Simulation summary

Task: estimate the r2SCAN+rVV10 result for the ligand transfer F* + SiCl2(CH3)2 → Cl* + SiFCl(CH3)2, which hands Cl to a top Sc atom (originally bonded to 6 F) on ScF3(100) surface at a six-coordinate site (surface unit cell of 1.62 nm²) (remark: this method missed its lab check on barriers; a lower path may exist; other bonds change too; the barrier may be largely the molecule's release from another site; the saddle covers only part of the step).
Answer: activation barrier (from the adsorbed state) 0.38 eV, transition-state energy (relative to the separated reactants) -0.60 eV and reverse barrier (from the adsorbed products) 0.79 eV

Q: What does rev-vdW-DF2//r2SCAN+rVV10 give for the reaction Zn-O-H* + Zr(NMe2)4 → Zn-O-Zr(NMe2)3* + HNMe2 (next cycle's ligand exchange; following O-H* + ZnMe2 → O-ZnMe* + CH4 and then O-ZnMe* + H2O → O-Zn(OH)* + CH4; the grafted Zn is bonded to one O and one OH of the surface) on α-cristobalite SiO2(101) surface with 4.9 single silanol groups/nm² (1.63 nm² surface cell) (remark: r2SCAN+rVV10 missed its lab check on barriers; a barrierless path may exist)?
A: The activation barrier (from the adsorbed state) is 0.23 eV, the transition-state energy (relative to the separated reactants) is -1.46 eV, the reverse barrier (from the adsorbed products) is 1.18 eV and the overall barrier (largest rise from any state to a later one, desorption included) is 1.21 eV.

Q: What does RPBE//r2SCAN+rVV10 give for the etch step (*Si)SiF3 + HCl(g) → *SiH + SiClF3(g) (HCl breaking the last Si-Si back bond; once the site has reacted with 2 HF) on Si(110), with one H on each top Si atom (1.25 nm² cell) (remark: r2SCAN+rVV10 missed its lab check on barriers; a lower path may exist)?
A: The activation barrier (from the adsorbed state) is 3.07 eV and the transition-state energy (relative to the separated reactants) is 3.10 eV.

Q: What does HSE06-D3(BJ)//r2SCAN+rVV10 give for the reaction AlCl3(g) + H* → AlCl2* + HCl(g) (exchange with a surface group; the molecule's Cl atom bonds to the surface group's H atom, and the rest of the molecule stays on the surface) at a surface N adatom on N-adatom 2×2 surface of GaN(0001), covered with H (surface cell area 1.05 nm²) (remark: not checked against measurements; a lower path may exist; no saddle was found)?
A: The activation barrier (from the adsorbed state) is 3.85 eV.

Q: What does r2SCAN+rVV10 give for the reaction MeOH → OMe* + H* (dissociative adsorption) on bare wurtzite ZnO(10-10) (1.34 nm² cell) (remark: this method missed its lab check on barriers)?
A: The activation barrier (from the adsorbed state) is 0.64 eV, the transition-state energy (relative to the separated reactants) is -0.79 eV and the reverse barrier is 0.24 eV.

Task: estimate the HSE06-D3(BJ)//r2SCAN+rVV10 result for the etch step (*Ge)SiH2F + HF(g) + H2O(g) → *GeH + H2O(g) + SiH2F2(g) (HF breaking the last Si-Ge back bond, with H2O as the proton's relay) on Ge(111):H (1 H per top Ge) (1.25 nm² supercell) (remark: r2SCAN+rVV10 missed its lab check on barriers).
Answer: activation barrier (from the adsorbed state) 0.78 eV, transition-state energy (relative to the separated reactants) 0.07 eV and reverse barrier (from the adsorbed products) 1.48 eV

Task: estimate the RPBE//r2SCAN+rVV10 result for the reaction O-H* + SnMe4 → O-SnMe3* + CH4 (first ligand exchange) on hydroxylated α-Al2O3(0001), with 15.3 bridging OH per nm² (1.37 nm² cell) (remark: r2SCAN+rVV10 missed its lab check on barriers).
Answer: activation barrier (from the adsorbed state) 2.51 eV, transition-state energy (relative to the separated reactants) 2.82 eV, reverse barrier (from the adsorbed products) 2.65 eV and overall barrier (largest rise from any state to a later one, desorption included) 2.82 eV

Q: What does r2SCAN+rVV10 give for the etch step (*N)2(*NH)SiF + CF4(g) → (*N)2SiF2 + *NH(CF3) (CF4 breaking the Si-N back bond (to *NH)) on F/NH-terminated β-Si3N4(0001) (6.0 F/nm², 6.0 NH/nm²) (1.50 nm² supercell) (remark: this method missed its lab check on barriers; a structure isn't fully relaxed)?
A: The activation barrier (from the adsorbed state) is 4.45 eV, the transition-state energy (relative to the separated reactants) is 4.17 eV, the reverse barrier (from an intermediate) is 1.60 eV and the overall barrier (largest rise from any state to a later one) is 4.45 eV.